Computed values

Q: What does r2SCAN give for H-substituted cubic SrTiO$_{3}$ (Pm-3m) ([H] = 1.0×10²¹ cm⁻³, 2.08% of O sites) (periodic array of neutral dopants, at the undoped r2SCAN lattice, site symmetry 4/mmm) (remark: not checked against measurements)?
A: The mean nearest-neighbor distance of H is 2.037 Å, the displacement of H from the lattice site is 0.00 Å and the mean nearest-neighbor distance of the replaced atom in the undoped host is 1.953 Å.